{"formula": "LaPu₂B₆C₃", "sg": "R3̄m", "xc": "LDA", "remark": "not the ground state; doubtful: it includes the strain energy of another functional's geometry", "energy of mixing ΔE_mix (reference states: PuB₂C and LaB₂C, both in space group R3̄m) [meV per atom]": -4.571}